Relaxed structures from a DFT study of W substituting for Al at the coincidence interface of RuAl(110) with Si-terminated 3C-SiC(111)

They can include metastable forms and reference structures, such as a clean host or a free molecule. Learned potentials proposed many of the starting structures, and made any amorphous part.

A periodic cell (Al77C80Ru78Si80W), relaxed in r2SCAN with the first 66 atoms held:
316
Lattice="-8.9482 8.4365 0 -5.9655 -12.6547 0 -0.5415 -0.1772 22.9711" pbc="T T T"
Si -8.289 -10.577 20.204
Si -5.266 -9.76 20.234
Si -10.53 -8.459 20.198
Si -4.512 -6.818 20.2
Si -12.781 -6.377 20.186
Si -9.772 -5.571 20.23
Si -6.78 -4.674 20.187
Si -14.988 -4.277 20.176
Si -3.815 -3.89 20.176
Si -11.979 -3.455 20.225
Si -9.026 -2.583 20.207
Si -6.049 -1.75 20.206
Si -3.044 -0.958 20.249
Si -11.249 -0.465 20.199
Si -8.294 0.38 20.213
Si -5.274 1.254 20.211
Si -10.504 2.497 20.154
Si -7.533 3.328 20.23
Si -9.776 5.386 20.202
Si -7.515 -7.658 20.253
C -7.003 -9.369 20.807
C -9.242 -7.257 20.842
C -3.278 -5.556 20.793
C -11.516 -5.171 20.834
C -8.513 -4.281 20.769
C -5.529 -3.414 20.829
C -2.553 -2.675 20.818
C -10.742 -2.168 20.755
C -12.961 -0.067 20.777
C -10.011 0.809 20.804
C -7.011 1.589 20.839
C -9.258 3.713 20.79
C -6.299 4.602 20.774
C -8.579 6.693 20.828
C -6.235 -6.356 20.936
C -13.73 -3.068 20.883
C -7.768 -1.312 20.882
C -4.812 -0.457 20.858
C -1.851 0.372 20.894
C -4.04 2.533 20.858
Ru -6.372 -0.106 22.499
Ru -6.388 -4.475 22.636
Ru -15.377 -4.432 22.608
Ru -3.488 -0.151 22.619
Ru -9.481 -8.559 22.699
Ru -6.478 -8.618 22.744
Ru -3.326 -4.41 22.695
Ru -9.369 -4.341 22.678
Ru -9.439 -0.077 22.74
Al -11.008 1.851 22.734
Al -10.937 -6.439 22.801
Ru -12.351 -4.352 22.76
Al -4.968 -2.362 22.795
Al -2.024 -2.256 22.817
Al -10.909 -2.214 22.808
Al -7.884 -2.237 22.832
Al -7.847 1.945 22.787
Ru -6.439 4.141 22.818
Al -7.944 6.161 22.79
Al -7.885 -10.7 22.891
Al -7.975 -6.51 22.857
Al -4.991 -6.472 22.894
Al -13.923 -2.303 22.874
Ru -12.575 -0.149 22.872
Al -4.851 2.02 22.853
Ru -9.382 3.953 22.886
Al -7.367 -4.18 1.83
Al -4.388 -4.2 1.838
Ru -5.878 -2.081 1.835
Ru -5.875 2.129 1.848
Ru -8.899 2.185 1.815
Ru -8.882 6.322 1.836
Ru -5.901 -10.544 1.909
Al -10.318 -8.408 1.905
Al -7.411 -8.406 1.862
Ru -11.855 -6.302 1.898
Ru -8.896 -6.268 1.89
Ru -5.916 -6.3 1.93
Al -13.356 -4.202 1.9
Al -10.4 -4.167 1.909
Ru -11.87 -2.055 1.889
Ru -8.867 -2.082 1.86
Ru -2.931 -2.061 1.862
Al -10.328 0.022 1.907
Al -7.373 0.03 1.865
Al -4.417 0.022 1.852
Al -1.393 0.001 1.887
Ru -11.87 2.106 1.896
Ru -2.886 2.099 1.897
Al -4.476 -8.418 1.985
Al -10.453 4.258 1.955
Al -7.347 4.252 1.993
Al -7.364 -10.54 4.032
Ru -8.855 -8.417 3.986
Ru -5.919 -8.42 4.023
Al -10.37 -6.302 4.011
Al -7.394 -6.294 4.013
Al -4.404 -6.306 4.037
Ru -14.838 -4.211 3.996
Ru -11.873 -4.194 3.998
Ru -8.871 -4.18 3.968
Ru -5.886 -4.182 3.961
Ru -2.943 -4.189 4.005
Al -13.356 -2.082 4.036
Al -10.374 -2.072 3.997
Al -7.38 -2.071 3.984
Al -4.395 -2.074 4.004
Al -1.421 -2.094 4.001
Ru -11.861 0.032 4.016
Ru -8.876 0.049 3.983
Ru -5.889 0.031 3.965
Ru -2.898 0.011 3.984
Al -10.39 2.141 3.981
Al -7.404 2.138 3.959
Al -4.376 2.125 3.972
Ru -8.898 4.235 4.007
Ru -5.873 4.229 4.002
Al -7.398 6.338 3.997
Al -10.352 -8.407 6.07
Al -7.376 -8.424 6.112
Al -4.406 -8.4 6.119
Ru -11.876 -6.301 6.109
Ru -8.858 -6.297 6.102
Ru -5.9 -6.303 6.142
Al -13.367 -4.192 6.107
Al -10.366 -4.187 6.056
Al -7.382 -4.177 6.055
Al -4.4 -4.196 6.114
Ru -11.862 -2.068 6.145
Ru -8.895 -2.066 6.1
Ru -5.879 -2.083 6.106
Al -10.378 0.037 6.105
Al -7.387 0.015 6.064
Al -4.382 0.01 6.063
Al -1.415 0.016 6.115
Ru -5.902 2.13 6.069
Ru -2.904 2.112 6.102
Ru -8.896 2.152 6.122
Al -10.385 4.251 6.117
Al -7.394 4.256 6.064
Ru -5.884 -10.525 6.165
Ru -2.892 -2.092 6.153
Ru -11.849 2.153 6.151
Ru -8.886 6.339 6.154
Ru -8.883 -4.192 8.137
Al -7.396 -2.093 8.128
Al -4.402 2.133 8.108
Al -7.387 -10.538 8.24
Ru -8.875 -8.418 8.164
Al -10.336 -6.288 8.153
Ru -14.85 -4.223 8.247
Ru -11.842 -4.192 8.172
Ru -5.922 -4.237 8.194
Al -10.396 -2.066 8.241
Al -4.369 -2.148 8.242
Ru -5.857 0.007 8.165
Ru -2.934 -0.024 8.245
Ru -8.877 0.053 8.216
W -7.359 2.114 8.177
Ru -5.915 4.261 8.165
Ru -5.89 -8.378 8.255
Al -7.406 -6.32 8.273
Al -4.414 -6.293 8.29
Ru -2.886 -4.192 8.281
Al -13.321 -2.066 8.283
Al -1.425 -2.077 8.346
Ru -11.864 0.091 8.252
Al -10.371 2.151 8.322
Ru -8.857 4.263 8.25
Al -7.393 6.383 8.282
Al -10.377 -8.397 10.117
Al -7.43 -8.496 10.194
Al -7.501 -4.196 10.179
Al -4.507 -4.203 10.16
Al -13.246 -4.117 10.19
Al -10.303 -4.081 10.197
Al -7.271 0.042 10.22
Al -10.258 4.213 10.243
Al -7.342 4.281 10.231
Al -4.421 -8.433 10.286
Ru -11.808 -6.298 10.344
Ru -5.972 -2.099 10.251
Ru -8.822 -2.043 10.291
Al -4.422 -0.12 10.294
Al -10.399 0.082 10.251
Al -1.478 0.054 10.259
Ru -5.708 2.112 10.322
Ru -2.984 2.11 10.33
Ru -5.876 -10.538 10.368
Ru -9.029 -6.288 10.373
Ru -11.805 -2.055 10.456
Ru -8.754 2.083 10.524
Ru -11.956 2.223 10.66
Ru -6.069 -6.288 10.817
Ru -8.819 6.535 10.777
Ru -2.892 -2.295 10.855
Si -8.307 -10.542 12.602
Si -5.369 -9.772 12.588
Si -4.514 -6.832 12.611
Si -12.74 -6.391 12.555
Si -9.755 -5.515 12.576
Si -15.013 -4.198 12.626
Si -12.003 -3.3 12.617
Si -9.046 -2.54 12.622
Si -6.078 -1.657 12.577
Si -11.324 -0.587 12.64
Si -5.365 1.324 12.631
Si -10.423 2.41 12.553
Si -7.63 3.24 12.616
Si -10.58 -8.517 12.671
Si -7.597 -7.584 12.65
Si -6.793 -4.634 12.676
Si -3.86 -3.781 12.652
Si -3.127 -0.777 12.709
Si -8.34 0.478 12.663
Si -9.816 5.433 12.67
C -3.291 -5.508 13.14
C -6.292 -6.356 13.204
C -11.516 -5.067 13.194
C -2.594 -2.521 13.218
C -8.528 6.716 13.174
C -7.077 -9.28 13.286
C -9.327 -7.218 13.282
C -8.53 -4.244 13.283
C -5.563 -3.372 13.288
C -13.757 -2.992 13.308
C -7.799 -1.253 13.274
C -4.85 -0.391 13.293
C -13.047 -0.079 13.277
C -1.827 0.42 13.291
C -10.084 0.742 13.311
C -9.331 3.758 13.305
C -6.358 4.567 13.251
C -10.736 -2.175 13.406
C -7.07 1.647 13.39
C -4.068 2.5 13.354
Si -3.306 -5.541 15.111
Si -11.523 -5.095 15.122
Si -8.543 6.703 15.135
Si -7.065 -9.301 15.172
Si -9.299 -7.214 15.177
Si -6.293 -6.373 15.154
Si -8.539 -4.249 15.167
Si -5.566 -3.395 15.168
Si -13.765 -2.99 15.177
Si -2.602 -2.551 15.164
Si -10.765 -2.159 15.231
Si -7.801 -1.281 15.169
Si -4.833 -0.421 15.178
Si -13.028 -0.061 15.163
Si -1.832 0.405 15.18
Si -10.048 0.774 15.182
Si -7.058 1.654 15.223
Si -4.066 2.502 15.213
Si -9.309 3.751 15.173
Si -6.324 4.587 15.151
C -5.043 -5.109 15.737
C -6.551 -10.997 15.799
C -8.782 -8.889 15.831
C -5.803 -8.056 15.794
C -11.04 -6.789 15.768
C -8.028 -5.954 15.774
C -13.268 -4.697 15.762
C -10.272 -3.864 15.818
C -7.29 -2.985 15.794
C -4.318 -2.129 15.784
C -12.515 -1.741 15.815
C -1.332 -1.31 15.762
C -9.521 -0.892 15.832
C -6.551 -0.036 15.835
C -3.56 0.803 15.826
C -11.785 1.217 15.77
C -8.809 2.061 15.804
C -5.806 2.918 15.823
C -11.049 4.183 15.753
C -8.056 5.015 15.773
Si -6.547 -10.999 17.686
Si -8.779 -8.887 17.712
Si -5.793 -8.066 17.698
Si -11.032 -6.794 17.672
Si -8.027 -5.96 17.686
Si -5.046 -5.118 17.653
Si -13.261 -4.692 17.666
Si -10.271 -3.857 17.704
Si -7.289 -2.993 17.682
Si -4.313 -2.15 17.685
Si -12.506 -1.739 17.697
Si -1.331 -1.322 17.681
Si -9.522 -0.887 17.698
Si -6.546 -0.034 17.71
Si -3.56 0.803 17.708
Si -11.771 1.21 17.666
Si -8.787 2.057 17.685
Si -5.799 2.922 17.696
Si -11.036 4.169 17.661
Si -8.046 5.004 17.677
C -8.277 -10.594 18.324
C -5.287 -9.768 18.322
C -10.517 -8.472 18.303
C -7.512 -7.633 18.341
C -4.551 -6.798 18.301
C -12.776 -6.379 18.292
C -9.769 -5.553 18.319
C -6.773 -4.697 18.287
C -15.006 -4.266 18.291
C -3.817 -3.848 18.277
C -12.017 -3.444 18.313
C -9.01 -2.583 18.315
C -6.039 -1.732 18.321
C -3.064 -0.9 18.337
C -11.256 -0.472 18.293
C -8.278 0.37 18.325
C -5.287 1.231 18.328
C -10.526 2.475 18.272
C -7.535 3.31 18.313
C -9.781 5.422 18.289

A periodic cell (Al77C80Ru78Si80W), relaxed in r2SCAN with the first 66 atoms held:
316
Lattice="-8.9482 8.4365 0 -5.9655 -12.6547 0 -0.5415 -0.1772 22.9711" pbc="T T T"
Si -8.289 -10.577 20.204
Si -5.266 -9.76 20.234
Si -10.53 -8.459 20.198
Si -4.512 -6.818 20.2
Si -12.781 -6.377 20.186
Si -9.772 -5.571 20.23
Si -6.78 -4.674 20.187
Si -14.988 -4.277 20.176
Si -3.815 -3.89 20.176
Si -11.979 -3.455 20.225
Si -9.026 -2.583 20.207
Si -6.049 -1.75 20.206
Si -3.044 -0.958 20.249
Si -11.249 -0.465 20.199
Si -8.294 0.38 20.213
Si -5.274 1.254 20.211
Si -10.504 2.497 20.154
Si -7.533 3.328 20.23
Si -9.776 5.386 20.202
Si -7.515 -7.658 20.253
C -7.003 -9.369 20.807
C -9.242 -7.257 20.842
C -3.278 -5.556 20.793
C -11.516 -5.171 20.834
C -8.513 -4.281 20.769
C -5.529 -3.414 20.829
C -2.553 -2.675 20.818
C -10.742 -2.168 20.755
C -12.961 -0.067 20.777
C -10.011 0.809 20.804
C -7.011 1.589 20.839
C -9.258 3.713 20.79
C -6.299 4.602 20.774
C -8.579 6.693 20.828
C -6.235 -6.356 20.936
C -13.73 -3.068 20.883
C -7.768 -1.312 20.882
C -4.812 -0.457 20.858
C -1.851 0.372 20.894
C -4.04 2.533 20.858
Ru -6.372 -0.106 22.499
Ru -6.388 -4.475 22.636
Ru -15.377 -4.432 22.608
Ru -3.488 -0.151 22.619
Ru -9.481 -8.559 22.699
Ru -6.478 -8.618 22.744
Ru -3.326 -4.41 22.695
Ru -9.369 -4.341 22.678
Ru -9.439 -0.077 22.74
Al -11.008 1.851 22.734
Al -10.937 -6.439 22.801
Ru -12.351 -4.352 22.76
Al -4.968 -2.362 22.795
Al -2.024 -2.256 22.817
Al -10.909 -2.214 22.808
Al -7.884 -2.237 22.832
Al -7.847 1.945 22.787
Ru -6.439 4.141 22.818
Al -7.944 6.161 22.79
Al -7.885 -10.7 22.891
Al -7.975 -6.51 22.857
Al -4.991 -6.472 22.894
Al -13.923 -2.303 22.874
Ru -12.575 -0.149 22.872
Al -4.851 2.02 22.853
Ru -9.382 3.953 22.886
Al -7.37 -4.183 1.835
Al -4.389 -4.203 1.837
Ru -5.879 -2.084 1.83
Al -4.42 0.02 1.85
Ru -8.899 2.18 1.821
Ru -8.885 6.322 1.835
Ru -5.906 -10.546 1.909
Al -10.322 -8.411 1.906
Al -7.416 -8.408 1.863
Ru -11.86 -6.303 1.897
Ru -8.898 -6.269 1.89
Ru -5.919 -6.301 1.931
Al -13.362 -4.203 1.897
Al -10.404 -4.17 1.909
Ru -11.878 -2.057 1.88
Ru -8.871 -2.086 1.853
Ru -2.928 -2.062 1.857
Al -10.33 0.021 1.906
Al -7.376 0.028 1.865
Al -1.397 0.002 1.886
Ru -11.867 2.105 1.902
Ru -5.878 2.125 1.855
Ru -2.895 2.098 1.906
Al -4.48 -8.418 1.983
Al -7.35 4.247 1.989
Al -10.452 4.253 1.953
Al -7.371 -10.539 4.035
Ru -8.866 -8.423 3.989
Ru -5.928 -8.421 4.02
Al -10.374 -6.303 4.012
Al -7.402 -6.295 4.014
Al -4.411 -6.308 4.038
Ru -14.847 -4.211 3.995
Ru -11.883 -4.198 3.993
Ru -8.882 -4.177 3.973
Ru -5.887 -4.18 3.967
Ru -2.941 -4.198 4.002
Al -13.365 -2.082 4.031
Al -10.401 -2.075 3.965
Al -7.383 -2.077 3.957
Al -4.377 -2.081 3.973
Al -1.427 -2.094 4
Ru -11.869 0.035 4.012
Ru -8.88 0.031 3.982
Ru -5.892 0.014 3.966
Ru -2.907 0.016 3.986
Al -10.369 2.135 4.013
Al -7.409 2.135 3.979
Al -4.407 2.124 4.008
Ru -8.901 4.239 4
Ru -5.881 4.234 3.998
Al -7.406 6.338 3.995
Al -10.385 -4.197 6.05
Al -7.391 -4.207 6.043
Al -10.369 -8.42 6.078
Al -7.383 -8.423 6.113
Al -4.417 -8.407 6.115
Ru -11.892 -6.302 6.103
Ru -8.873 -6.302 6.11
Ru -5.906 -6.306 6.149
Al -13.374 -4.189 6.105
Al -4.4 -4.208 6.108
Ru -11.864 -2.071 6.132
Ru -8.897 -2.073 6.075
Ru -5.888 -2.103 6.084
Ru -2.908 -2.096 6.149
Al -10.387 0.042 6.095
Al -7.389 0.04 6.06
Al -4.395 0.012 6.071
Al -1.421 0.007 6.115
Ru -11.862 2.148 6.149
Ru -8.894 2.141 6.146
Ru -5.916 2.12 6.094
Ru -2.903 2.106 6.111
Al -10.383 4.241 6.114
Al -7.403 4.23 6.071
Ru -8.887 6.338 6.143
Ru -5.894 -10.527 6.167
Ru -8.899 -4.197 8.142
W -7.404 -2.07 8.139
Al -4.421 2.15 8.111
Al -7.399 -10.547 8.248
Ru -8.875 -8.427 8.172
Al -10.374 -6.334 8.152
Ru -14.857 -4.226 8.243
Ru -11.842 -4.199 8.167
Ru -5.937 -4.239 8.199
Al -10.419 -2.05 8.213
Al -4.384 -2.131 8.24
Ru -5.873 0.001 8.175
Ru -2.941 -0.029 8.245
Ru -11.874 0.088 8.243
Ru -8.883 0.05 8.198
Al -7.378 2.141 8.24
Ru -8.869 4.265 8.237
Ru -5.934 4.256 8.161
Ru -5.899 -8.386 8.256
Al -7.414 -6.331 8.277
Al -4.41 -6.308 8.287
Ru -2.906 -4.187 8.271
Al -13.329 -2.072 8.28
Al -1.416 -2.09 8.335
Al -10.377 2.17 8.315
Al -7.402 6.374 8.288
Al -10.406 -8.42 10.111
Al -7.438 -8.503 10.202
Al -7.53 -4.187 10.205
Al -4.487 -4.229 10.158
Al -13.25 -4.12 10.184
Al -10.337 -4.102 10.204
Al -7.295 0.011 10.223
Al -10.418 0.1 10.237
Al -10.259 4.21 10.228
Al -7.356 4.263 10.209
Al -4.43 -8.44 10.284
Ru -5.936 -2.148 10.304
Ru -8.911 -2.039 10.279
Al -4.431 -0.128 10.298
Al -1.486 0.043 10.257
Ru -5.74 2.072 10.318
Ru -3.004 2.1 10.342
Ru -5.885 -10.548 10.371
Ru -11.813 -6.306 10.353
Ru -9.041 -6.289 10.363
Ru -11.807 -2.054 10.454
Ru -8.773 2.072 10.524
Ru -11.959 2.205 10.639
Ru -6.071 -6.285 10.806
Ru -8.817 6.536 10.779
Ru -2.891 -2.3 10.858
Si -10.404 2.403 12.53
Si -8.294 -10.537 12.601
Si -5.361 -9.771 12.587
Si -4.506 -6.829 12.603
Si -12.739 -6.388 12.558
Si -9.745 -5.511 12.578
Si -15.007 -4.194 12.623
Si -11.996 -3.295 12.618
Si -9.031 -2.539 12.628
Si -6.073 -1.644 12.608
Si -11.315 -0.587 12.64
Si -5.355 1.327 12.625
Si -7.615 3.246 12.616
Si -10.568 -8.492 12.673
Si -7.59 -7.578 12.652
Si -6.782 -4.624 12.681
Si -3.856 -3.775 12.651
Si -3.12 -0.773 12.709
Si -8.336 0.472 12.666
Si -9.812 5.432 12.665
C -3.281 -5.505 13.131
C -6.282 -6.35 13.201
C -11.509 -5.065 13.191
C -2.587 -2.518 13.217
C -8.526 6.718 13.173
C -7.07 -9.275 13.286
C -9.315 -7.208 13.292
C -8.52 -4.241 13.288
C -5.553 -3.366 13.301
C -13.75 -2.99 13.309
C -7.793 -1.251 13.288
C -4.839 -0.38 13.303
C -13.039 -0.076 13.274
C -1.82 0.424 13.291
C -10.079 0.741 13.31
C -4.063 2.512 13.341
C -9.321 3.757 13.296
C -6.349 4.572 13.254
C -10.729 -2.173 13.41
C -7.063 1.649 13.385
Si -3.299 -5.539 15.104
Si -11.518 -5.093 15.122
Si -8.54 6.705 15.133
Si -7.059 -9.297 15.172
Si -9.292 -7.209 15.182
Si -6.287 -6.37 15.154
Si -8.533 -4.247 15.171
Si -5.559 -3.391 15.177
Si -13.76 -2.987 15.177
Si -2.596 -2.548 15.163
Si -10.76 -2.156 15.233
Si -7.795 -1.278 15.177
Si -4.825 -0.414 15.185
Si -13.023 -0.058 15.16
Si -1.827 0.409 15.18
Si -10.044 0.777 15.18
Si -7.052 1.656 15.221
Si -4.06 2.508 15.208
Si -9.303 3.752 15.166
Si -6.319 4.59 15.152
C -5.036 -5.107 15.737
C -11.043 4.185 15.749
C -6.546 -10.994 15.799
C -8.777 -8.886 15.83
C -5.798 -8.053 15.793
C -11.035 -6.786 15.769
C -8.021 -5.95 15.778
C -13.264 -4.695 15.761
C -10.267 -3.862 15.819
C -7.285 -2.983 15.799
C -4.312 -2.125 15.788
C -12.511 -1.738 15.815
C -1.328 -1.307 15.762
C -9.517 -0.889 15.835
C -6.545 -0.032 15.839
C -3.554 0.81 15.826
C -11.78 1.219 15.768
C -8.803 2.063 15.802
C -5.801 2.921 15.821
C -8.052 5.017 15.771
Si -6.544 -10.997 17.686
Si -8.777 -8.886 17.712
Si -5.79 -8.064 17.698
Si -11.029 -6.793 17.672
Si -8.024 -5.958 17.688
Si -5.042 -5.117 17.653
Si -13.258 -4.691 17.665
Si -10.269 -3.855 17.705
Si -7.286 -2.991 17.685
Si -4.309 -2.147 17.687
Si -12.504 -1.737 17.697
Si -1.328 -1.32 17.68
Si -9.52 -0.885 17.699
Si -6.543 -0.032 17.713
Si -3.557 0.806 17.708
Si -11.768 1.211 17.665
Si -8.784 2.058 17.683
Si -5.796 2.924 17.695
Si -11.033 4.17 17.659
Si -8.044 5.005 17.675
C -8.274 -10.592 18.325
C -5.285 -9.767 18.322
C -10.515 -8.471 18.303
C -7.509 -7.632 18.341
C -4.548 -6.797 18.301
C -12.774 -6.378 18.291
C -9.767 -5.551 18.32
C -6.769 -4.695 18.288
C -15.003 -4.265 18.29
C -3.814 -3.847 18.277
C -12.015 -3.443 18.313
C -9.007 -2.582 18.316
C -6.036 -1.73 18.322
C -3.062 -0.897 18.337
C -11.254 -0.47 18.293
C -8.276 0.372 18.325
C -5.284 1.233 18.328
C -10.524 2.476 18.271
C -7.532 3.311 18.312
C -9.779 5.423 18.288
